DFT results

According to ωB97M-V//ωB97X-D3(BJ), the gas-phase dissociative ionization e⁻ + TeHCl → TeH + Cl⁺ + 2 e⁻ (remark: not checked against measurements) has a thermodynamic threshold (T = 0 K) of 15.45 eV. According to r2SCAN + SOC + Boltzmann transport with a constant mean free path, NbPtSi (space group Pnma) (r2SCAN structure, axes b < a < c) (remark: not checked against measurements) has an orbital contribution to the transverse MR ratio (3-axis avg., B·λ = 100 T·nm) of 3.6 %, an orbital contribution to the transverse MR ratio (3-axis avg., B·λ = 1000 T·nm) of 86 %, an orbital LMR at B × MFP = 100 T nm (mean of three axes) of 1.4 % and an orbital LMR at B × MFP = 1000 T nm (mean of three axes) of 24 %. At the transition-state theory on PBEsol with r2SCAN+rVV10's prefactor level, a single In adatom on a MoS2 monolayer (remark: the same calculation in r2SCAN+rVV10 missed its lab check on barriers; only a scale, as the barrier is under 3 kT) shows a single-path hopping rate in the most favourable direction at 100 °C of 1.5e+11 s⁻¹, a single-path hopping rate in the most favourable direction at 250 °C of 3.1e+11 s⁻¹ and a single-path hopping rate in the most favourable direction at 400 °C of 4.7e+11 s⁻¹. At the r2SCAN+rVV10 level, wurtzite GaN doped with 33.3% In on the cation sites ((0001) film at -2% biaxial strain, one quasi-random Ga32In16N48 cell) (remark: not checked against measurements) shows a √(C33^D/ρ) of 7.47 km s⁻¹. According to r²SCAN, the C(i) defect in monoclinic hafnium oxide (charge +4, C1 symmetry, local vibrational mode: the 3rd highest of 4) (remark: its lab check passed, but had no case like this; the structure may be metastable in r2SCAN) has a ¹²C→¹³C isotope shift of the harmonic frequency for the defect's C atom of -27.9 1/cm. According to HSE06 on r2SCAN+rVV10 geometries, polar orthorhombic (Pca21) Hf0.5Zr0.5O2 with Si on 6.25% of the cation sites (stress-free, one quasi-random Hf15Zr15Si2O64 cell, uniform polarization reversal with oxygen crossing the cation planes, through Pbcm) has a calculated band gap Eg (at the transition state) of 5.56 eV. At the r²SCAN level, H interstitial in amorphous In-Ga-Zn-O (In:Ga:Zn = 1:4:1) (174-atom sample no. 1, Fermi level at the conduction band minimum, against ½H2) (remark: a learned potential made the glass; not checked against measurements; includes a lasting rearrangement of the glass) shows a formation energy at the energetically preferred site for a hydroxyl beside a pair of trapped electrons, net charge -1 of 0.33 eV. At the optB88-vdW//rev-vdW-DF2 level, CHOH(ads) → HCO(ads) + H(ads) on the Rh(211) surface (remark: the same calculation in rev-vdW-DF2 missed its lab check) shows an Ea from the adsorbed reactant of 0.68 eV. At the ωB97M-V//r2SCAN+rVV10 level, MoO2Cl2 adsorbed on a full inhibitor layer of butylphosphonic acid (bound by BuPO3H2 + OH* → PC4H10O3* + H2O; 4.5 per nm²) on hydroxylated monoclinic ZrO2(-111), with 4.5 bridging OH per nm² (1.33 nm² cell) (remark: not checked against measurements; the reference layer relaxed to a lower form) shows a molecular adsorption energy (negative if bound) of -0.56 eV. At the DD-r2SCAN + one-dimensional multiphonon theory with HSE06 coupling level, the Ga(P) defect in indium phosphide (InP) (net spin 2 μB at charge 0 and 1 μB at charge -1) (remark: the spin is unsure; the carrier changes its orbital on the way; from an extrapolated curve; other routes probably dominate; such values missed their lab check badly, and real capture can be far faster) shows a hole trapping cross-section at 300 K, direct multiphonon mechanism, trap charge -1 before capture of 6.9e-19 cm². According to r2SCAN-D4//PBE0-D3(BJ), the gas-phase reaction Ta(NEtMe)5 + H2S → Ta(NEtMe)4(SH) + HNEtMe (remark: not checked against measurements; the barrier from the reactants' complex may be much higher) has a one-step activation enthalpy at 298 K relative to the separated reactants of 10.4 kJ/mol. At the rev-vdW-DF2 level, Ti(cyclo[CCHCHCHCHCH])(C6H6) adsorbed on Si-terminated C49-TiSi2(021) (axes a < c < b) shows a Bader net charge Q_ads of 0.18 e, a ΔWF on adsorption, 1.9 nm² per adsorbate of -1.03 eV and a top harmonic vibrational frequency of the adsorbed species of 3120 1/cm. At the r2SCAN + Boltzmann transport with a constant relaxation time level, La7Pd3 (space group P6_3mc) (r2SCAN structure) (remark: this method missed its lab check on Hall coefficients for a constant mean free path) shows an initial slope dρ_H/dB of the ordinary Hall resistivity for B ∥ a at 295 K (negative if electron-like) of 4.10 ×10⁻¹⁰ m³/C, a 295 K low-field ordinary Hall coefficient (B along c, electrons negative, holes positive) of -10.2 ×10⁻¹⁰ m³/C and an orientationally averaged weak-field ordinary Hall coefficient at 295 K of -0.666 ×10⁻¹⁰ m³/C. According to optB88-vdW//rev-vdW-DF2, CH3CH2CH3 adsorbed on the Si-terminated TiSi(210) surface (b < c < a) (remark: the same calculation in rev-vdW-DF2 missed its lab check) has an energy of adsorption (negative = exothermic) of -0.49 eV and a formation energy referenced to gas-phase CH4 and H2 of 0.85 eV. According to r2SCAN+rVV10, the reaction O-H* + SiHCl3 → O-SiCl3* + H2 (first ligand exchange) on amorphous SiO2 with 4.1 OH per nm² (1.45 nm² cell) (remark: one patch of a glass that a learned potential made) has a d_Si–O (newly formed bond, final state) of 1.62 Å and a d_H–O (newly formed bond, final state) of 0.97 Å. At the ωB97M-V//ωB97X-D3(BJ) level, the gas-phase dissociation MeSH⁺ → CH3⁺ + SH (parent molecule: methanethiol) (remark: not checked against measurements) shows a dissociation energy D_0 of 3.56 eV.